Simulation summary

1. LiTiPdIn (F-43m): SCAN electron effective mass m* 1.65 mₑ